N on O's site in a stack of amorphous SiO2 between Mo(110) electrodes with 1.8 more O per nm², 1.5 Å from the electrode's outer plane at interface 1, at a site bonded to 2 Mo + 1 Si, 8.9×10¹³ per cm² by r2SCAN (remark: one site in one model; includes a wider rearrangement of the stack; not checked against measurements) => defect formation energy at the electrode Fermi level, referenced to N2 and O2 molecules 1.93 eV
C interstitial in a TiN(001)/monoclinic ZrO2(010)/TiN(001) stack containing 5.5 additional O per nm², 1.3 Å from the electrode's outer plane at interface 1, 9.2×10¹³ per cm² by PBEsol (remark: one site in one model; not checked against measurements) => formation energy at the electrode's Fermi level (against graphite) 1.60 eV